{"formula": "Hf2NbBi", "sg": "P4/mmm", "case": "on the lattice of Hf2NbSb", "xc": "HSE06", "calculated VBM–CBM gap [eV]": 0.00}
{"formula": "wurtzite CdS", "case": "-0.5% strain applied along the [1-100] axis", "expt.": "unstrained CdS (greenockite, P63mc): band gap = 2.4 eV", "xc": "PBEsol0", "calculated lowest direct band-gap energy E_dir [eV]": 2.459}